{"compound": "orthorhombic Au1 Ba1 La1 Se2 Te1", "space_group": "#63", "method": "r2SCAN+rVV10", "energy separation between the two highest valence bands [eV]": 0.08}
{"compound": "tetragonal K1 Mg2 Rb1 Sb2", "space_group": "#99", "method": "r2SCAN+rVV10", "energy separation between the two highest valence bands [eV]": 0.00}
{"compound": "orthorhombic hafnium(IV) nitride (Hf3N4)", "space_group": "#62", "method": "r2SCAN", "energy separation between the two highest valence bands [eV]": 0.24}
{"compound": "rhombohedral At2 Dy2 Ge1", "space_group": "#166", "method": "r2SCAN+rVV10", "energy separation between the two highest valence bands [eV]": 0.00}
{"compound": "YBi2NpO8", "space_group": "Cmmm", "method": "r2SCAN", "energy separation between the two highest valence bands [eV]": 1.31}
{"compound": "Tl4BiPa3O12", "space_group": "Im-3m", "method": "r2SCAN", "energy separation between the two highest valence bands [eV]": 0.00}
{"compound": "K2Pb2US6", "space_group": "C2/m", "method": "r2SCAN+rVV10", "energy separation between the two highest valence bands [eV]": 0.45}
{"compound": "orthorhombic Al1 Br6 Ga3", "space_group": "#36", "method": "r2SCAN+rVV10", "energy separation between the two highest valence bands [eV]": 0.00}